Computed values

formula; system; method; remark; result
pristine (100) surface of TiN; "reaction MoCl5 → MoCl4* + Cl* at a full inhibitor layer of diethyl disulfide (bound by Et2S2 → 2 C2H5S*; 2.8 per nm²), in-plane cell area 1.78 nm², pressure of the gas 10 Pa"; transition-state theory on optB88-vdW//r2SCAN+rVV10; "not checked against measurements; from a constrained structure, not a true saddle; its electronic state is in doubt; the adsorbed precursor is ionized, so this holds only at about one per cell; the top may be a constrained point on the way into the layer; with estimated vibrations"; "Arrhenius activation energy referenced to the adsorbed state at 400 °C 0.67 eV; log10[k(400 °C)/s⁻¹] for the adsorbed precursor state reacting 7.1; log10(forward TOF / s⁻¹) at 400 °C, without the back reaction 3.8"
amorphous Si3N4 with 4.3 NH2 and 4.3 NH per nm²; "reaction N-H* + Ru(EtCp)2 → N-Ru(EtCp)* + EtCpH (Ru(EtCp)2 = bis(ethylcyclopentadienyl)ruthenium) at a full inhibitor layer of phenol (bound by phenol → C6H5O* + H*; 1.7 per nm²), less one molecule per cell,, 1.16 nm² cell, gas at 10 Pa"; transition-state theory on optB88-vdW//r2SCAN+rVV10; "not checked against measurements; an unconfirmed saddle; its edge-sharing tetrahedra may be unusually reactive; one patch of a glass that a learned potential made; the slab has a lower form; with estimated vibrations"; "Arrhenius activation energy referenced to the adsorbed state at 250 °C 2.18 eV; log10[k(250 °C)/s⁻¹] for the adsorbed precursor state reacting -8.1; log10 of the backward rate constant (s⁻¹) at 250 °C 9.0; base-10 logarithm of the reactive sticking coefficient, 250 °C -17.3"
clean Mo(110); "reaction Mo(cht)(CO)3 → Mo(cht)(CO)2* + CO* (Mo(cht)(CO)3 = tricarbonyl(cycloheptatriene)molybdenum) at a full inhibitor layer of acetic acid (bound by AcOH → C2H3O* + O* + ½ H2; 3.9 per nm²), in-plane cell area 1.54 nm², pressure of the gas 10 Pa"; transition-state theory on rev-vdW-DF2//r2SCAN+rVV10; "not checked against measurements; a spectator ligand has slipped on or left its metal; from a constrained structure, not a true saddle; the top may be a constrained point on the way into the layer; with estimated vibrations"; "Arrhenius activation energy referenced to the adsorbed state at 250 °C 1.13 eV; log10[k(250 °C)/s⁻¹] for the adsorbed precursor state reacting -1.2; log10(forward TOF / s⁻¹) at 250 °C, without the back reaction -9.6"
clean W(110); "reaction C11H26NSi* + H2O → C11H27NOSi + H* at a full inhibitor layer of (dimethylamino)dimethyl(octyl)silane (bound by SiMe2(nOct)(NMe2) → SiC11H26N* + CH3*; 1.3 per nm²), in-plane cell area 1.48 nm², pressure of the gas 10 Pa"; transition-state theory on optB88-vdW//r2SCAN+rVV10; "r2SCAN+rVV10 missed its lab check on layers' densities and losses; crowded by its periodic images; the adsorbed and transition states count from slightly different forms of the surface; the reference surface relaxed to a lower form"; "Arrhenius activation energy referenced to the adsorbed state at 250 °C 1.23 eV; log10[k(250 °C)/s⁻¹] for the adsorbed precursor state reacting 0.6"
clean Co(0001); "reaction Ru(EtCp)(NC4H4) → C11H12NRu* + H* (by C-H scission; Ru(EtCp)(NC4H4) = (ethylcyclopentadienyl)(pyrrolyl)ruthenium), in-plane cell area 0.84 nm², pressure of the gas 10 Pa"; transition-state theory on optB88-vdW//r2SCAN+rVV10; "r2SCAN+rVV10 missed its lab check on sticking probabilities; a higher saddle may lie on the way; crowded by its periodic images; the adsorbed molecule has a nearly broken bond"; "Arrhenius activation energy referenced to the adsorbed state at 250 °C 1.19 eV; log10[k(250 °C)/s⁻¹] for the adsorbed precursor state reacting 1.5"
clean Cu(110); reaction MoCl5 → MoCl4* + Cl*, in-plane cell area 1.08 nm², pressure of the gas 10 Pa; transition-state theory on rev-vdW-DF2//r2SCAN+rVV10; "this method missed its lab check on sticking probabilities; the saddle may be that of another motion"; "Arrhenius activation energy referenced to the adsorbed state at 250 °C 0.21 eV; log10[k(250 °C)/s⁻¹] for the adsorbed precursor state reacting 10.7; log10 of the backward rate constant (s⁻¹) at 250 °C 4.5; base-10 logarithm of the reactive sticking coefficient, 250 °C 0.0"
amorphous HfO2 with 6.7 OH/nm²; "reaction O-H* + Hf(NMe2)4 → O-Hf(NMe2)3* + HNMe2 (Hf(NMe2)4 = tetrakis(dimethylamido)hafnium) at a full inhibitor layer of isopropanol (bound by iPrOH + OH* → C3H7O* + H2O; 5.0 per nm²), less one molecule per cell,, in-plane cell area 1.19 nm², pressure of the gas 10 Pa"; transition-state theory on r2SCAN+rVV10; "not checked against measurements; one patch of a glass that a learned potential made; with estimated vibrations"; "Arrhenius activation energy referenced to the adsorbed state at 250 °C 2.40 eV; log10(ν / s⁻¹) of the reaction out of the adsorbed state at 250 °C 9.9; log10[k(250 °C)/s⁻¹] for the adsorbed precursor state reacting -13.2; log10 of the backward rate constant (s⁻¹) at 250 °C 9.6; base-10 logarithm of the reactive sticking coefficient, 250 °C -26.4"
H-terminated Ru(0001) with one H atom in every fcc hollow; reaction Ru(tmm)(CO)3 → Ru(tmm)(CO)2* + CO* (Ru(tmm)(CO)3 = tricarbonyl(trimethylenemethane)ruthenium), in-plane cell area 1.01 nm², pressure of the gas 10 Pa; transition-state theory on rev-vdW-DF2//r2SCAN+rVV10; "this method missed its lab check on sticking probabilities; another reaction may be faster"; "Arrhenius activation energy referenced to the adsorbed state at 250 °C 1.37 eV; log10[k(250 °C)/s⁻¹] for the adsorbed precursor state reacting -1.2; log10 of the backward rate constant (s⁻¹) at 250 °C 2.7; log10(forward TOF / s⁻¹) at 250 °C, without the back reaction -10.9"
amorphous SiO2 with 4.1 OH/nm²; "reaction O-H* + GaMe3 → O-GaMe2* + CH4 (GaMe3 = trimethylgallium) at a full inhibitor layer of (dimethylamino)trimethylsilane (bound by SiMe3(NMe2) + H* → SiC3H9* + C2H7N; 2.8 per nm²), less one molecule per cell,, in-plane cell area 1.45 nm², pressure of the gas 10 Pa"; transition-state theory on optB88-vdW//r2SCAN+rVV10; "not checked against measurements; one patch of a glass that a learned potential made; the slab has a lower form; with estimated vibrations"; "Arrhenius activation energy referenced to the adsorbed state at 250 °C 0.87 eV; log10[k(250 °C)/s⁻¹] for the adsorbed precursor state reacting 4.8; log10 of the backward rate constant (s⁻¹) at 250 °C -8.5; Arrhenius desorption energy E_des of the gaseous product, T = 250 °C 0.16 eV; base-10 logarithm of the product desorption rate constant in s⁻¹ at 250 °C 11.8; base-10 logarithm of the reactive sticking coefficient, 250 °C -8.0"
hydroxylated m-ZrO2(-111) with 4.5 nm⁻² bridging OH, after O-H* + MoO2Br2 → O-MoO2Br* + HBr; reaction MoO2Br* + H2 → MoHO2* + HBr, in-plane cell area 1.33 nm², pressure of the gas 10 Pa; transition-state theory on r2SCAN+rVV10; "not checked against measurements; the adsorbed and transition states count from slightly different forms of the surface; the reference surface relaxed to a lower form"; "Arrhenius activation energy referenced to the adsorbed state at 250 °C 1.61 eV; log10(ν / s⁻¹) of the reaction out of the adsorbed state at 250 °C 11.4; log10[k(250 °C)/s⁻¹] for the adsorbed precursor state reacting -4.1"
clean p(2×2)-reconstructed Ge(100) surface with asymmetric dimers; reaction PH2(tBu) → PH(tBu)* + H* (PH2(tBu) = (tert-butyl)phosphine), in-plane cell area 1.28 nm², pressure of the gas 10 Pa; transition-state theory on r2SCAN+rVV10; "this method missed its lab check on sticking probabilities; a lower path may exist"; "Arrhenius activation energy referenced to the adsorbed state at 250 °C 0.79 eV; log10(ν / s⁻¹) of the reaction out of the adsorbed state at 250 °C 12.7; log10[k(250 °C)/s⁻¹] for the adsorbed precursor state reacting 5.0; log10 of the backward rate constant (s⁻¹) at 250 °C 2.6; log10(forward TOF / s⁻¹) at 250 °C, without the back reaction 4.3"
amorphous TiO2 with 4.1 OH/nm²; "reaction O-[C3H9Si]* + TiCl4 → O-TiCl3* + [C3H9Si]Cl at a full inhibitor layer of (dimethylamino)trimethylsilane (bound by SiMe3(NMe2) + H* → SiC3H9* + C2H7N; 3.4 per nm²), in-plane cell area 1.46 nm², pressure of the gas 10 Pa"; transition-state theory on optB88-vdW//r2SCAN+rVV10; "not checked against measurements; one patch of a glass that a learned potential made; with estimated vibrations"; "Arrhenius activation energy referenced to the adsorbed state at 250 °C 1.37 eV; log10[k(250 °C)/s⁻¹] for the adsorbed precursor state reacting -0.1; log10 of the backward rate constant (s⁻¹) at 250 °C 0.6; base-10 logarithm of the reactive sticking coefficient, 250 °C -9.4"
pristine (100) surface of TiC; reaction RuO4 → RuO3* + O*, in-plane cell area 1.21 nm², pressure of the gas 10 Pa; transition-state theory on r2SCAN+rVV10; "this method missed its lab check on sticking probabilities; a structure isn't fully relaxed; with estimated vibrations"; "Arrhenius activation energy referenced to the adsorbed state at 250 °C 1.09 eV; log10(ν / s⁻¹) of the reaction out of the adsorbed state at 250 °C 13.3; log10[k(250 °C)/s⁻¹] for the adsorbed precursor state reacting 2.8; log10 of the backward rate constant (s⁻¹) at 250 °C -5.0; base-10 logarithm of the reactive sticking coefficient, 250 °C 0.0"
wurtzite CoO(0001) with 5.7 bridging OH per nm² (a model of cobalt's native oxide); "reaction [C6H6N]* + MoO2Cl2 → Cl* + [C6H6N]MoO2Cl at a full inhibitor layer of aniline (bound by aniline + OH* → C6H6N* + H2O; 3.6 per nm²), less one molecule per cell,, 1.40 nm² cell, gas at 10 Pa"; transition-state theory on r2SCAN+rVV10; "not checked against measurements; an unconfirmed saddle; with estimated vibrations"; "Arrhenius activation energy referenced to the adsorbed state at 400 °C 0.53 eV; log10(ν / s⁻¹) of the reaction out of the adsorbed state at 400 °C 13.2; log10[k(400 °C)/s⁻¹] for the adsorbed precursor state reacting 9.3; log10 of the backward rate constant (s⁻¹) at 400 °C 9.8; base-10 logarithm of the reactive sticking coefficient, 400 °C 0.0"
amorphous Al2O3 with 7.2 OH/nm²; "reaction O-H* + MoCl5 → O-MoCl4* + HCl at a full inhibitor layer of FC6H4NH2 (bound by FC6H4NH2 + OH* → C6H5NF* + H2O; 3.6 per nm²), less one molecule per cell,, in-plane cell area 1.11 nm², pressure of the gas 10 Pa"; transition-state theory on rev-vdW-DF2//r2SCAN+rVV10; "not checked against measurements; one patch of a glass that a learned potential made; the slab has a lower form; with estimated vibrations"; "Arrhenius activation energy referenced to the adsorbed state at 400 °C 0.56 eV; log10[k(400 °C)/s⁻¹] for the adsorbed precursor state reacting 10.3; base-10 logarithm of the reactive sticking coefficient, 400 °C -3.1"
native oxide of tungsten, modeled as amorphous WO3 with 4.1 OH per nm²; "reaction C6H11O* + H2 → C6H12O + H* at a full inhibitor layer of 3-hexyne (bound by hexyne + H* → C6H11*; 2.7 per nm²), in-plane cell area 1.46 nm², pressure of the gas 10 Pa"; transition-state theory on r2SCAN+rVV10; "this method missed its lab check on layers' densities and losses; one patch of a glass that a learned potential made"; "Arrhenius activation energy referenced to the adsorbed state at 250 °C 2.31 eV; log10(ν / s⁻¹) of the reaction out of the adsorbed state at 250 °C 11.1; log10[k(250 °C)/s⁻¹] for the adsorbed precursor state reacting -11.2; log10 of the backward rate constant (s⁻¹) at 250 °C 1.9; base-10 logarithm of the reactive sticking coefficient, 250 °C -24.8"
clean Pt(111); "reaction Ru(dmpd)2 → C14H21Ru* + H* (by C-H scission; Ru(dmpd)2 = bis(2,4-dimethylpentadienyl)ruthenium), in-plane cell area 1.07 nm², pressure of the gas 10 Pa"; transition-state theory on optB88-vdW//r2SCAN+rVV10; "r2SCAN+rVV10 missed its lab check on sticking probabilities; a higher saddle may lie on the way; its electronic state is in doubt; the adsorbed molecule has a nearly broken bond"; "Arrhenius activation energy referenced to the adsorbed state at 250 °C 1.12 eV; log10[k(250 °C)/s⁻¹] for the adsorbed precursor state reacting 3.0"